Simulation summary

When W-site Ge in 2H-tungsten diselenide (P63/mmc, #194) is calculated with r2SCAN+rVV10 (remark: a lower state may be missing; the spin is unsure), the number of unpaired electrons (q = +1) is 1 and the on-site magnetic moment of Ge in the +1 charge state, integrated over the PAW sphere is 0.00 Bohr magnetons.

We ran RPBE//rev-vdW-DF2 on the (100) surface of IrSi (Pnma) (outer planes as cut: Ir2/Si/Si/Ir2 at depths of 0.0/1.0/1.8/2.8 Å, axes: 5.6 × 3.3 × 6.3 Å) (remark: not checked against measurements) and found that its surface formation energy (at mid-range chemical potentials) is 2.70 J m-2.

When a Zn atom (bonded to 5 O; 2.99 Å from the defect) at an O vacancy (charge +2; the missing O was bonded to 2 Ga and 2 Zn; nearest metals Ga at 2.5 Å, Zn at 2.6 Å, Zn at 3.0 Å, Ga at 3.1 Å and Zn at 3.1 Å) in non-crystalline Ga-Zn oxide of metal composition Ga:Zn = 1:1 is calculated with LAK on r2SCAN geometries (remark: such values missed their lab check; a learned potential made the glass), the C_Q (e²qQ/h) of ⁶⁷Zn is -15.0 MHz.

When the gas-phase dissociative electron attachment e⁻ + Zr(MeCp)2Me(OMe) → Zr(MeCp)2Me + OCH3⁻ is calculated with r2SCAN-D4//ωB97X-D3(BJ) (remark: not checked against measurements), the thermochemical onset at 0 K is 2.79 eV.

We ran r2SCAN+rVV10 on isolated Ga atom on substrate-free single-layer h-BN with a 21.8° misorientation tilt boundary of pentagons and heptagons having homonuclear B-B bonds (as-landed position, atom supplied from below) and found that its QTAIM charge of Ga is 0.40 e, its Hirshfeld moment on Ga is 0.36 Bohr magnetons, its total magnetic moment is 1 Bohr magnetons and its nearest-neighbor Ga–B distance is 2.47 angstrom.

When interstitial Ar at the intrinsic stacking fault on (111) in Si (Fd-3m) (charge 0, relative to its lowest site in the bulk) is calculated with r2SCAN (VASP) (remark: not checked against measurements), the E_seg (1.6 Å from the fault midplane, coordinated by 6 Si) is -1.720 eV, the E_seg (4.3 Å from the fault midplane, coordinated by 4 Si) is 0.012 eV, the E_seg (9.8 Å from the fault midplane, coordinated by 1 Si) is 0.231 eV, the E_seg (11.0 Å from the fault midplane, coordinated by 2 Si) is 0.037 eV and the E_seg (11.4 Å from the fault midplane, coordinated by 4 Si) is 0.000 eV.

We ran rev-vdW-DF2 on an ordered monolayer of the phosphonic acid C11H25O4P (R-PO(OH)2 → RPO3H* + ½ H2, R = 11-hydroxyundecyl) on clean W(110) (remark: this kind of calculation missed its lab check) and found that its SAM packing density with the lowest energy per adsorbate (3.54 vs 4.04 vs 4.72) is 4.72 molecules/nm².

We ran harmonic transition-state theory on r2SCAN+rVV10//rev-vdW-DF2 on the reaction Ru(CH2CHCHCH2)(PhEt)* + O* → Ru(cyclo[C(CH2CH2)CHCHCHCHCH])(CH2CHCHCH2)* + OH* on Ru(10-15) (PhEt: ethylbenzene) (remark: the same calculation in rev-vdW-DF2 missed its lab check on barriers; only an estimate, as no saddle converged; further bonds break past the saddle) and found that its base-10 logarithm of the per-site forward rate constant in s⁻¹ at 200 °C and unit coverages is -5.2, its base-10 logarithm of the per-site forward rate constant in s⁻¹ at 300 °C and unit coverages is -2.2 and its base-10 logarithm of the per-site forward rate constant in s⁻¹ at 400 °C and unit coverages is 0.0.

When wurtzite Al0.75Sc0.25N alloyed with In at 12.5% of the cation sites (stress-free, Al30Sc12In6N48 SQS supercell, one configuration) is calculated with r²SCAN, the low-frequency dielectric constant for E ⊥ c, clamped cell is 9.51 and the c-axis static dielectric constant, strain-clamped is 12.22.

We ran detailed balance with unit sticking on r2SCAN+rVV10//rev-vdW-DF2 on RhCp(CO)2 adsorbed on Al/Rh-terminated RhAl(110) (remark: the same calculation in rev-vdW-DF2 missed its lab check on binding energies) and found that its log10(kd/s⁻¹) for desorption at 200 °C is -12.6, its log10(kd/s⁻¹) for desorption at 300 °C is -7.2 and its log10(kd/s⁻¹) for desorption at 400 °C is -3.5.

We ran r²SCAN on an O atom (bonded to 3 In; 3.50 Å from the defect) at an O vacancy (charge 0; the missing O was bonded to 3 In and 1 Zn; nearest metals In at 1.8 Å, Zn at 2.4 Å, In at 2.6 Å, In at 2.7 Å and In at 3.0 Å) in non-crystalline In-Zn oxide of metal composition In:Zn = 5:1 (remark: not checked against measurements; a learned potential made the glass; it may ionize in a larger cell; with the core hole its sign may differ) and found that its initial-state O 1s core-level binding energy shift relative to the O average in the defect-free film is 0.49 eV and its initial-state O 1s core-level shift (CLS) from the same atom's binding energy in the pristine structure is 0.14 eV.

When electron-impact cracking of Ni(CO)2(NH3) gas to Ni(CO)2⁺ + NH3 + 2e⁻ is calculated with ωB97M-V//ωB97X-D3(BJ) (remark: not checked against measurements; unsure, as CCSD(T) disagrees; the double hybrid and the other functionals disagree), the thermochemical onset at 0 K is 8.10 eV.

When a 4-atom Au cluster on bare β-Si3N4(0001) (lowest form found, unreacted with the surface) is calculated with HSE06+D3(BJ)//r2SCAN+rVV10 (remark: the same calculation in r2SCAN+rVV10 missed its lab check; the surface is metastable, as it has a lower form), the cluster binding energy per atom vs. separated adatoms on the surface (positive = bound) is 0.59 eV, the per-atom atomization energy of the supported cluster, to free atoms and the bare surface is 3.09 eV and the energy cost of dividing into two surface-bound clusters with 2 and 2 atoms is 0.19 eV.

When gaseous YCl3(CO) (name: carbonyltrichloroyttrium) is calculated with ωB97M-V without VV10//ωB97X-D3(BJ) (remark: not checked against measurements), the isotropic static electronic polarizability is 13.7 Å3.

We ran HSE06 on r2SCAN+rVV10 geometries on the polar Pca2₁ phase of ZrO2 with 3.12 cat.% Ca and compensating vacancies on 1.56% of O sites ((001)-oriented film at +2% epitaxial strain, biaxial, one Zr31CaO63 special quasirandom structure, uniform switching in which polar layers become spacers and vice versa) and found that its theoretical band gap (at the transition state) is 5.08 eV.

We ran r2SCAN with semicore states on an O atom (bonded to 4 In at 2.14 to 2.51 Å) in amorphous In2O3 (defect-free, melt-quenched sample 2) (remark: such values missed their lab check; a learned potential made the glass) and found that its C_Q(¹⁷O) is 3.10 MHz.

When Pt_6 on clean Ta-terminated θ-TaN(0001) (unreacted with the surface) is calculated with RPBE (remark: the same calculation in r2SCAN+rVV10 missed its lab check; a larger cell may hold a lower, longer shape), the energy of the heaped or upright form less the flat-lying form is 2.10 eV.

We ran RPBE//rev-vdW-DF2 on the reaction SiCl2* → SiCl* + Cl* on Si-terminated C49-TiSi2(021) (axes a < c < b) (remark: not checked against measurements) and found that its ΔrE for separately adsorbed species is -0.56 eV.

When a surface Al atom (bonded to 3 O and F, and to C of the adsorbate; 1.4 Å below the adsorbate-free surface's top heavy atom) beside reacted GaMe3 (split into C2H6Ga (on F) and CH3 (on Al)) on amorphous Al2O3 with 7.2 F per nm² (coverage 0.90 per nm²) is calculated with PBEsol ΔSCF on r2SCAN+rVV10 geometries (remark: its lab check passed, but had no case like this; one small patch, and a learned potential made the glass; the surface is metastable, as it has a lower form; other products may be lower), the aluminum 2p3/2 core-electron binding energy shift (ΔCEBE) from the same level in the substrate is -0.19 eV.

When the isolated neutral Al–Se diatomic system (CM-frame energies, classical scattering off the repulsive wall of the lowest electronic state found) is calculated with scalar-relativistic CCSD(T) (remark: not checked against measurements), the momentum-transfer cross section at 100 eV is 3.32 Å² and the momentum-transfer cross section at 300 eV is 1.89 Å².

We ran r²SCAN on an O vacancy with 2 N in place of 2 O beside it near the interface of amorphous HfO2 on amorphous InGa3Zn2O8 (0.7 Å from interface 1 on the amorphous InGa3Zn2O8 side) (remark: one site in one model; shallow levels aren't counted; the defect moves or rebonds away from this site; includes a wider rearrangement of the stack) and found that its equilibrium charge state for EF = E_VBM of a-InGa3Zn2O8 is 4 e and its stable charge q with the Fermi energy at the amorphous InGa3Zn2O8 conduction-band edge is 0.00 e.

We ran r2SCAN-D4/SMD//B3LYP-D4 on the Si–H hydrolysis step for Si(SiH3)3-H in water, facilitated by HF (silicon cluster model) (plus 3 explicit H2O, etchant conc. 1 M, proceeding associatively) (remark: this method missed its lab check; in ωB97M-V/SMD it lies below a neighboring minimum, so is no barrier from that side) and found that its ΔG‡ of TS2 (Si–H scission with H transfer, 25 °C) measured from the separated reactants is 117.5 kJ mol⁻¹.

When an O atom (bonded to 2 In and 1 Zn; 2.86 Å from the defect) at interstitial H (charge +1; as a hydroxyl; nearest metals Ga at 2.4 Å, Zn at 2.5 Å, Ga at 2.9 Å, In at 3.0 Å and In at 3.0 Å) in amorphous phase of In-Ga-Zn-O with 1:3:2 cation stoichiometry is calculated with r²SCAN (remark: such values missed their lab check; a learned potential made the glass), the C_Q(¹⁷O) is 6.29 MHz and the EFG asymmetry parameter η is 0.20.

When electron-impact ion-pair formation of Ti⁺ and O⁻ from gas-phase TiO is calculated with ωB97M-V//ωB97X-D3(BJ) (remark: not checked against measurements; unsure, as CCSD(T) disagrees), the thermochemical onset at 0 K is 11.64 eV.